Computed values

Q: What does OFR2 give for HfRuRh2B (P4/mmm, #123)?
A: The formation enthalpy is -0.7 eV atom⁻¹.

Task: estimate the PBEsol result for CdSnPSb (I2_12_12_1, #24).
Answer: K_0 51 GPa

Q: What does r²SCAN give for Y2ZrC3 (C2/m)?
A: The density of states within about 0.4 eV of the Fermi energy is 0.612 states/eV per atom and the maximum zone-centre vibrational frequency of the computational cell is 561.3 cm-1.

Task: estimate the r²SCAN result for Ti3N (R-3c, #167).
Answer: atomic volume 14 Å³ per atom

Task: estimate the HISS+SOC result for Rb2Na2HfS4 (C222, #21).
Answer: calculated bandgap energy 4.1 eV

Task: estimate the HISS result for CaZn4Te5 (I-4m2, #119).
Answer: calculated smallest valence-to-conduction band gap at the same k-point 2.464 eV

Q: What does MACE-MPA-0 (machine-learned potential) give for Sr4OSe3 (Pmmm, #47)?
A: The formation enthalpy is -2.1 eV atom⁻¹.

Task: estimate the rev-vdW-DF2 result for LaPtBi2 (P4/nmm, #129).
Answer: atomic volume 27 Å³ per atom